Q: What does HSE06 give for NiCo$_2$ in I4$_1$/amd?
A: The magnetic moment is 1.47 μB/atom.

Q: What does GGA-PBEsol give for AgTbTe$_2$ (100) in P-42$_1$m (3.5 Å film) (remark: not the ground state)?
A: The magnetic moment is 1.47 μB/atom.

Task: estimate the r²SCAN+D3(BJ) result for a 2D slab of CoO$_2$ in R-3m (4 layers).
Answer: magnetic moment 0.33 μB/atom

Task: estimate the HSE06 result for RuGdO$_4$ in P2$_1$/c (remark: not the ground state).
Answer: magnetic moment 1.67 μB/atom

Q: What does HSE12s give for SnFe$_5$ (010) in C2/m (8.2 Å film)?
A: The magnetic moment is 2.55 μB/atom.

Q: What does GGA-PBEsol give for MnAg3S4 in I-42m?
A: The magnetic moment is 0.25 μB/atom.

Q: What does HSE12 give for Pd$_2$Co$_5$Fe (11-20) in P3m1 (5.1 Å film) (remark: doubtful: the cells may be in different spin or electronic states, so their differences needn't come from the stated change)?
A: The magnetic moment is 1.75 μB/atom.

Task: estimate the LDA result for MnGeS4 in C2/m.
Answer: magnetic moment 0.47 μB/atom